At the scalar-relativistic r2SCAN level, an isolated system of one neutral helium atom and one neutral cadmium atom (ΔE = E_pair − ΣE_atom, lowest electronic state identified) (remark: not checked against measurements) shows a V(r = 0.07 Å) of 11192.6 eV, a V(r = 0.1 Å) of 6494.7 eV, a V(r = 0.125 Å) of 4480.4 eV, a V(r = 0.15 Å) of 3254.9 eV, a V(r = 0.2 Å) of 1927.2 eV and a V(r = 0.25 Å) of 1253.5 eV.
According to scalar-relativistic PBE0, an isolated pair of neutral Y and Re atoms (lowest electronic state found, relative to the separate atoms) (remark: not checked against measurements) has a V(r = 0.35 Å) of 9865.0 eV, a V(r = 0.4 Å) of 6778.3 eV, a V(r = 0.45 Å) of 4764.3 eV, a V(r = 0.5 Å) of 3369.5 eV, a V(r = 0.6 Å) of 1774.6 eV and a V(r = 0.7 Å) of 1013.2 eV.